Computed values

LAK on r2SCAN geometries run on amorphous phase of In-Ga-Zn-O with 2:1:1 cation stoichiometry, In atom (bonded to 6 O; 3.24 Å from the defect) at interstitial H (charge +1; as a hydroxyl; nearest metals Zn at 2.5 Å, In at 2.5 Å, In at 2.6 Å, Ga at 2.7 Å and In at 3.1 Å) (remark: such values missed their lab check, which had only other elements; a learned potential made the glass; the sign means little, as η is near 1) finished: ¹¹⁵In nuclear quadrupole coupling constant (C_Q) = 104 MHz
HSE06 on r2SCAN geometries run on amorphous phase of In-Ga-Zn-O with 2:3:1 cation stoichiometry, In atom (bonded to 5 O and 1 H; to 5 O without the defect; 2.16 Å from the defect) at interstitial H (charge -1; as H on metal; nearest metals Ga at 1.6 Å, In at 2.2 Å, Ga at 3.0 Å, Zn at 3.0 Å and Ga at 3.3 Å) (remark: such values missed their lab check, which had only other elements; a learned potential made the glass; usually not the lowest form at this charge; includes a lasting rearrangement of the glass) finished: ¹¹⁵In nuclear quadrupole coupling constant (C_Q) = 203 MHz
HSE06 on r2SCAN geometries run on a-InGaZnO4 (cooling rate 3 K/ps), In atom (bonded to 5 O; 3.80 Å from the defect) at an O vacancy holding one H (charge -1; as H on metal; the missing O was bonded to 1 In, 1 Ga and 2 Zn; nearest metals Ga at 1.7 Å, Zn at 1.9 Å, In at 2.4 Å, Zn at 2.5 Å and Ga at 3.5 Å) (remark: such values missed their lab check, which had only other elements; a learned potential made the glass; it may ionize in a larger cell; metals trap two of the electrons, and in HSE06 such forms are almost never as stable as charge +1) finished: ¹¹⁵In nuclear quadrupole coupling constant (C_Q) = -243 MHz
HSE06 on r2SCAN geometries run on amorphous phase of In-Ga-Zn-O with 4:1:1 cation stoichiometry, In atom (bonded to 5 O; to 6 O without the defect; 2.56 Å from the defect) at an O vacancy holding one H (charge -1; as H on metal; the missing O was bonded to 3 In and 1 Ga; nearest metals In at 2.2 Å, In at 2.2 Å, Ga at 2.6 Å, In at 2.9 Å and In at 3.0 Å) (remark: such values missed their lab check, which had only other elements; a learned potential made the glass; metals trap two of the electrons, and in HSE06 such forms are almost never as stable as charge +1; includes a lasting rearrangement of the glass; the sign means little, as η is near 1) finished: ¹¹⁵In nuclear quadrupole coupling constant (C_Q) = -195 MHz
r2SCAN with semicore states run on amorphous-phase In2O3, In atom (bonded to 6 O at 2.05 to 2.25 Å), defect-free, quenched sample 4 (remark: such values missed their lab check, which had only other elements; a learned potential made the glass; the sign means little, as η is near 1) finished: ¹¹⁵In nuclear quadrupole coupling constant (C_Q) = -169 MHz
HSE06 on r2SCAN geometries run on a-InGaO (In:Ga = 3:1), In atom (bonded to 5 O; to 6 O without the defect; 2.42 Å from the defect) at an O vacancy (charge 0; the missing O was bonded to 4 In; nearest metals In at 1.8 Å, In at 2.2 Å, In at 2.3 Å, In at 2.4 Å and Ga at 3.6 Å) (remark: such values missed their lab check, which had only other elements; a learned potential made the glass) finished: ¹¹⁵In nuclear quadrupole coupling constant (C_Q) = -253 MHz
LAK on r2SCAN geometries run on a-InZnO (In:Zn = 1:1), In atom (with a share of the trapped electrons; neighbours O at 2.10, 2.27 and 2.35 Å; H at 2.28 Å; nearest metal In at 2.92 Å; 1.86 Å from the defect) at an O vacancy holding one H (charge -1; as H on metal; the missing O was bonded to 4 In; nearest metals In at 1.9 Å, In at 2.1 Å, In at 2.3 Å, In at 2.6 Å and Zn at 3.1 Å) (remark: such values missed their lab check, which had only other elements; a learned potential made the glass; it may ionize in a larger cell; metals trap two of the electrons, and in HSE06 such forms are almost never as stable as charge +1) finished: ¹¹⁵In nuclear quadrupole coupling constant (C_Q) = -370 MHz, EFG asymmetry parameter η = 0.80
LAK on r2SCAN geometries run on amorphous phase of In-Ga-Zn-O with 4:2:3 cation stoichiometry, In atom (bonded to 5 O; to 6 O without the defect; 2.77 Å from the defect) at an O vacancy holding two H (charge +2; as one H on metal and a hydroxyl; the missing O was bonded to 3 In and 1 Zn; nearest metals In at 2.0 Å, Zn at 2.1 Å, In at 2.3 Å, In at 2.7 Å and Ga at 3.1 Å) (remark: such values missed their lab check, which had only other elements; a learned potential made the glass) finished: ¹¹⁵In nuclear quadrupole coupling constant (C_Q) = 214 MHz
HSE06 on r2SCAN geometries run on amorphous In-Ga-Zn oxide (In:Ga:Zn = 2:1:3), In atom (bonded to 5 O at 2.07 to 2.20 Å) (the higher in coupling of 2 such), defect-free, quenched sample 2 (remark: such values missed their lab check, which had only other elements; a learned potential made the glass) finished: ¹¹⁵In nuclear quadrupole coupling constant (C_Q) = 190 MHz
r²SCAN run on amorphous phase of In-Ga-Zn-O with 1:2:1 cation stoichiometry, In atom (bonded to 6 O at 2.06 to 2.61 Å), defect-free, quenched sample 1 (remark: such values missed their lab check, which had only other elements; a learned potential made the glass) finished: ¹¹⁵In nuclear quadrupole coupling constant (C_Q) = 228 MHz, EFG asymmetry parameter η = 0.89
r²SCAN run on amorphous In-Ga oxide (In:Ga = 2:1), In atom (bonded to 6 O at 2.08 to 2.27 Å), defect-free, quenched sample 2 (remark: such values missed their lab check, which had only other elements; a learned potential made the glass) finished: ¹¹⁵In nuclear quadrupole coupling constant (C_Q) = -192 MHz, EFG asymmetry parameter η = 0.28
LAK on r2SCAN geometries run on amorphous phase of In-Ga-Zn-O with 10:1:1 cation stoichiometry, In atom (bonded to 6 O; 2.55 Å from the defect) at interstitial H (charge +1; as a hydroxyl; nearest metals In at 2.5 Å, In at 2.6 Å, Zn at 2.8 Å, In at 3.1 Å and Ga at 3.3 Å) (remark: such values missed their lab check, which had only other elements; a learned potential made the glass) finished: ¹¹⁵In nuclear quadrupole coupling constant (C_Q) = 127 MHz
r²SCAN run on amorphous In-Ga oxide (In:Ga = 1:1), In atom (bonded to 6 O; 3.92 Å from the defect) at interstitial H (charge -1; as H on metal; nearest metals In at 1.8 Å, Ga at 2.1 Å, In at 2.3 Å, Ga at 3.3 Å and In at 3.4 Å) (remark: such values missed their lab check, which had only other elements; a learned potential made the glass; usually not the lowest form at this charge) finished: ¹¹⁵In nuclear quadrupole coupling constant (C_Q) = -222 MHz, EFG asymmetry parameter η = 0.58
HSE06 on r2SCAN geometries run on amorphous phase of In-Ga-Zn-O with 1:1:2 cation stoichiometry, In atom (bonded to 5 O; 3.91 Å from the defect) at interstitial H (charge -1; as H on metal; nearest metals Zn at 1.6 Å, Zn at 1.9 Å, Zn at 2.6 Å, Ga at 2.8 Å and Zn at 3.2 Å) (remark: such values missed their lab check, which had only other elements; a learned potential made the glass; usually not the lowest form at this charge) finished: ¹¹⁵In nuclear quadrupole coupling constant (C_Q) = -124 MHz
HSE06 on r2SCAN geometries run on amorphous phase of In-Ga-Zn-O with 2:1:2 cation stoichiometry, In atom (bonded to 6 O; 2.87 Å from the defect) at interstitial H (charge +1; as a hydroxyl; nearest metals In at 2.5 Å, In at 2.7 Å, In at 2.8 Å, Zn at 2.8 Å and In at 2.9 Å) (remark: such values missed their lab check, which had only other elements; a learned potential made the glass; includes a lasting rearrangement of the glass) finished: ¹¹⁵In nuclear quadrupole coupling constant (C_Q) = 184 MHz
HSE06 on r2SCAN geometries run on amorphous phase of In-Ga-Zn-O with 5:1:3 cation stoichiometry, In atom (bonded to 6 O at 2.08 to 2.39 Å), defect-free, quenched sample 2 (remark: such values missed their lab check, which had only other elements; a learned potential made the glass) finished: ¹¹⁵In nuclear quadrupole coupling constant (C_Q) = -108 MHz
LAK on r2SCAN geometries run on amorphous phase of In-Ga-Zn-O with 3:1:1 cation stoichiometry, In atom (bonded to 4 O and 1 H; to 5 O without the defect; 1.79 Å from the defect) at an O vacancy holding two H (charge 0; as two H on metals; the missing O was bonded to 2 In and 2 Zn; nearest metals Zn at 1.9 Å, In at 2.2 Å, Zn at 2.5 Å, In at 2.5 Å and Zn at 3.0 Å) (remark: such values missed their lab check, which had only other elements; a learned potential made the glass) finished: ¹¹⁵In nuclear quadrupole coupling constant (C_Q) = 292 MHz
r²SCAN run on amorphous phase of In-Ga-Zn-O with 3:2:1 cation stoichiometry, In atom (bonded to 6 O at 2.06 to 2.41 Å) (the lower in coupling of 2 such), defect-free, quenched sample 2 (remark: such values missed their lab check, which had only other elements; a learned potential made the glass) finished: ¹¹⁵In nuclear quadrupole coupling constant (C_Q) = -217 MHz, EFG asymmetry parameter η = 0.66
HSE06 on r2SCAN geometries run on a-InZnO (In:Zn = 1:5), In atom (bonded to 5 O at 2.11 to 2.29 Å), defect-free, quenched sample 2 (remark: such values missed their lab check, which had only other elements; a learned potential made the glass) finished: ¹¹⁵In nuclear quadrupole coupling constant (C_Q) = 170 MHz
LAK on r2SCAN geometries run on a-InGaO (In:Ga = 1:2), In atom (bonded to 5 O and 1 H; to 6 O without the defect; 1.79 Å from the defect) at an O vacancy holding one H (charge -1; as H on metal; the missing O was bonded to 2 In and 1 Ga; nearest metals Ga at 1.5 Å, In at 2.0 Å, In at 2.4 Å, Ga at 3.0 Å and Ga at 3.4 Å) (remark: such values missed their lab check, which had only other elements; a learned potential made the glass; metals trap two of the electrons, and in HSE06 such forms are almost never as stable as charge +1) finished: ¹¹⁵In nuclear quadrupole coupling constant (C_Q) = -321 MHz
HSE06 on r2SCAN geometries run on amorphous In-Ga-Zn oxide (In:Ga:Zn = 1:3:2), In atom (bonded to 4 O and 1 H; to 5 O without the defect; 1.99 Å from the defect) at an O vacancy holding two H (charge +2; as one H on metal and a hydroxyl; the missing O was bonded to 2 In, 1 Ga and 1 Zn; nearest metals Ga at 1.7 Å, In at 2.2 Å, Zn at 2.6 Å, In at 2.7 Å and Ga at 3.7 Å) (remark: such values missed their lab check, which had only other elements; a learned potential made the glass) finished: ¹¹⁵In nuclear quadrupole coupling constant (C_Q) = -326 MHz
LAK on r2SCAN geometries run on amorphous phase of In-Ga-Zn-O with 5:1:6 cation stoichiometry, In atom (bonded to 5 O; 3.09 Å from the defect) at interstitial H (charge +1; as a hydroxyl; nearest metals Zn at 2.4 Å, Zn at 2.4 Å, In at 2.5 Å, Zn at 2.8 Å and In at 2.9 Å) (remark: such values missed their lab check, which had only other elements; a learned potential made the glass; the sign means little, as η is near 1) finished: ¹¹⁵In nuclear quadrupole coupling constant (C_Q) = 137 MHz